With PET-MAD-S 1.6 (machine-learned potential), we obtain for a neutral Si vacancy (site 2 of 2) in V12NiSi3 (Pmmm) (32-atom cell, from the pure elements) a defect formation energy of 4.61 eV.
Calculations on the neutral point defect V_Sb in Ti2SbS (R3m) (supercell of 52 atoms) with GGA-PBEsol yield a density of states within about 0.4 eV of the Fermi level of 0.676 states/eV per atom.
Calculations on the neutral point defect Cr_Nb in Nb2CrFe3 (R-3m) (24-atom supercell, elemental reference states) with GGA-PBEsol (remark: doubtful: the cells may be in different spin or electronic states, so their differences needn't come from the stated change) yield a defect formation energy of 1.01 eV.
With r2SCAN meta-GGA, we obtain for Hf substituting for Nb (site 2 of 7) in Ti3Nb13 (Amm2) (3.85% Hf) a density of states within about 0.4 eV of the Fermi level of 1.400 states/eV per atom.
Calculations on a (1 1 0)-oriented MoCr surface (Pm-3m) (12.7 Å thick film) with HSE12s yield a density of states within about 0.2 eV of the Fermi level of 0.496 states/eV per atom.
Calculations on a (11-20)-oriented PdGaO2 surface (R-3m) (8.8 Å thick film) with DFT-LDA yield a density of states within about 0.2 eV of the Fermi level of 0.300 states/eV per atom.
With HSE06 hybrid DFT, we obtain for a (1 1 0)-oriented CdGaNO surface (Pca2_1) (8.9 Å thick film) a calculated smallest direct gap of 1.882 eV.
Calculations on ordered TiMoSe3.5Te0.5 (Pm) with r2SCAN-L (remark: doubtful: it includes the strain energy of another functional's geometry) yield an energy of formation of -0.77 eV per atom.